Computed values

Formula & Symmetry & Case & Theory & Work function Φ [eV] & observed \\
\hline
monoclinic ordered PtS$_{0.5}$Te$_{0.5}$ (010) & No. 11 & thickness t = 3.8 Å & PBEsol & 4.82 & - \\
monoclinic Hf1 S4 V1 & No. 10 & 2D sheet, number of layers: 2 & LDA & 5.98 & - \\
δ-Ni2Al3 & P-3m1 & (10-10) surface, 10.5 Å film & LDA & 4.64 & - \\
ZrN (zirconium nitride) & - & thin (10-10)-oriented layer, ~8 Å thick, outermost Zr replaced by Hf & LDA & 3.87 & - \\
orthorhombic ordered W$_{0.5}$Mo$_{0.5}$Te$_2$ & No. 31 & 2D sheet, 1L & LDA & 4.66 & - \\
Pt2Si & I4/mmm & (100) surface, 7.9 Å film & PBEsol & 5.30 & Pt2Si (I4/mmm): work function 5.6 eV (approximate mid-value of reported values) \\
tetragonal As1 In3 P2 (100) & No. 139 & thickness t = 5.9 Å & r2SCAN & 4.75 & - \\
monoclinic Al4 Ni3 (001) & No. 12 & thickness t = 4.5 Å & PBEsol & 4.51 & - \\